{"compound": "(010) monoclinic GaIn₂YN₄ surface", "space_group": "Cm", "system": "3.6 Å thick", "method": "HSE06@PBE", "calculated min. direct gap [eV]": 2.499}
{"compound": "tetragonal IrSnO₄", "space_group": "I4₁md", "method": "DFT-PBEsol", "lattice constant a [Å]": 6.541, "length of lattice vector c [Å]": 6.420, "ρ [g/cm³]": 9.066, "average nearest-neighbor distance [Å]": 1.998, "shortest interatomic distance [Å]": 1.989}
{"compound": "Li4NH", "space_group": "I41/a", "system": "(001) surface, 4.9 Å film", "method": "DFT (LDA)", "electron affinity (EA) [eV]": 1.6}
{"compound": "rhombohedral InSe", "space_group": "R3m", "system": "nanosheet, 1L nanosheet", "method": "optB86b-vdW", "ionisation energy [eV]": 6.2}